Simulation summary

Crystal & Space group & System & Method & Remark & Result \\
\hline
wurtzite AlN & P63mc & Li on Al's site next to a vacancy of N, in its lowest form at each charge & DD-r²SCAN & not checked against measurements & relaxation volume of the defect with charge 0 4.1 Å³; rate of change of formation energy with (001) in-plane biaxial tensile strain at charge 0 -110 meV/%; strain derivative of the defect formation energy for uniaxial stress along [100] (tensile strain positive), charge state 0, minimum over defect orientations -41 meV/%; highest slope of formation energy vs. tensile strain among defect orientations, uniaxial stress along [100], charge 0 -35 meV/% \\
clean (111) facet of Cu2O & - & ordered monolayer of the phosphonic acid C6H6F9O3P (R-PO(OH)2 → RPO3H* + H*, R = 1H,1H,2H,2H-perfluorohexyl, H* on a surface anion), 1.61 molecules per square nanometre, with 1 in the computational cell & optB88-vdW on rev-vdW-DF2 geometries & this kind of calculation missed its lab check; such changes were mostly too negative; a non-stoichiometric surface may be more stable; protons moved, so the layer isn't quite the equation's product; includes a rearrangement of the surface & Φ_coated − Φ_uncoated (step in E_vac at zero band bending) -0.89 eV \\